[a mean-field microkinetic model on optB88-vdW//rev-vdW-DF2 (worse than guessing on published processes)] thermal ALD cycle Ru(dmbd)(CO)3 / purge / CH3CH(CH3)OH / purge for Ru on Ru(0001), doses: 10 Pa for 2 s then 100 Pa for 10 s, with 5 s purges, dmbd: 2,3-dimethylbutadiene (remark: this model missed its lab check; the model has no sink for the precursor's carbon, so any that stays limits growth; no growth of Ru, with solid C favoured; that may be false, as this functional puts deposition too far uphill): net Ru growth per cycle (100 °C) = 0.00 atoms/nm², net Ru growth per cycle (200 °C) = 0.00 atoms/nm², net Ru growth per cycle (300 °C) = 0.00 atoms/nm²